First-principles data

- wurtz-kesterite Ag<sub>2</sub>ZnSiS<sub>4</sub>: r2SCAN E<sub>f</sub> -0.6 eV/atom
- tetragonal SmCuIn<sub>2</sub> in I4/mmm: r2SCAN E<sub>f</sub> -0.5 eV/atom
- Ni8Ru in I4/mmm: r²SCAN+rVV10 E<sub>f</sub> 0.0 eV/atom
- monoclinic TmAgW<sub>2</sub>O<sub>8</sub> in C2/m: r2SCAN E<sub>f</sub> -2.5 eV/atom
- trigonal Hf<sub>2</sub>TiC<sub>3</sub> in P-3m1: r2SCAN E<sub>f</sub> -1.0 eV/atom
- monoclinic PbGeSe<sub>2</sub> in Pm: r²SCAN+rVV10 E<sub>f</sub> -0.4 eV/atom
- orthorhombic YWB<sub>4</sub> in Pbam: r²SCAN+rVV10 E<sub>f</sub> -0.6 eV/atom
- hexagonal AuGe in P6<sub>3</sub>/mmc: r2SCAN E<sub>f</sub> 0.1 eV/atom
- Pb2Se3 in P-3m1: optB86b-vdW E<sub>f</sub> -0.3 eV/atom
- orthorhombic Ca<sub>3</sub>Sn<sub>2</sub>O<sub>7</sub> in Cmc2<sub>1</sub>: r2SCAN E<sub>f</sub> -2.6 eV/atom
- tetragonal LiRhPb<sub>4</sub> in I4/mcm: r²SCAN+rVV10 E<sub>f</sub> -0.2 eV/atom
- monoclinic LuZnGaO<sub>4</sub> in P2/m: r²SCANh E<sub>f</sub> -2.6 eV/atom
- trirutile-type lithium hexafluoromolybdate(IV): r2SCAN E<sub>f</sub> -2.9 eV/atom
- Gd2S3-type scandium(III) oxide in Pnma: r2SCAN E<sub>f</sub> -3.7 eV/atom; vs experimental value: Sc2O3 (Ia-3): formation enthalpy -1910.6 kJ/mol, or -3.9604 eV/atom
- monoclinic Li<sub>4</sub>Ti<sub>3</sub>Sn<sub>2</sub>O<sub>12</sub> in C2/c: HSE06 E<sub>f</sub> -2.4 eV/atom
- CaRhIn in Pnma: r2SCAN E<sub>f</sub> -0.6 eV/atom
- orthorhombic Hf<sub>3</sub>O<sub>3</sub>N<sub>2</sub> in Cmcm: r²SCAN+rVV10 E<sub>f</sub> -3.0 eV/atom
- Zn3O(SO4)2 in P21/m: r²SCAN+rVV10 E<sub>f</sub> -1.6 eV/atom; vs experimental value: Zn3O(SO4)2 (phase not stated): formation enthalpy -2320.4 kJ/mol (298 K)
- monoclinic Ni<sub>2</sub>GaS<sub>3</sub> in Cc: PBEsol E<sub>f</sub> -0.5 eV/atom
- hexagonal TmCuAl in P-62m: r2SCAN E<sub>f</sub> -0.5 eV/atom
- DyFe2Si2 in I4/mmm: r2SCAN E<sub>f</sub> -0.6 eV/atom
- rhombohedral Ti<sub>5</sub>C<sub>4</sub>O in R-3m: r2SCAN E<sub>f</sub> -1.4 eV/atom
- SmPd2Al3 in P6/mmm, No. 191: r2SCAN E<sub>f</sub> -0.9 eV/atom
- CaCl2-type platinum(IV) oxide: r²SCANh E<sub>f</sub> -0.6 eV/atom; vs experimental value: PtO2 (phase not stated): formation enthalpy -0.464 eV/atom (298 K)